First-principles data

DFT (LDA) run on L21 AlCu2Ti, Sn atom occupying an Al lattice site, on 1 of 8 sublattice sites finished: DOS near EF (about ±0.4 eV) = 0.509 states/eV per atom
mBEEF run on CdF6LiRb2 [#225], neutral antisite Li on the Cd sublattice, calculated in a cell of 40 atoms (remark: doubtful: the average over energy may be far from the value at the Fermi level itself, and can even change the other way) finished: DOS near EF (about ±0.4 eV) = 0.938 states/eV per atom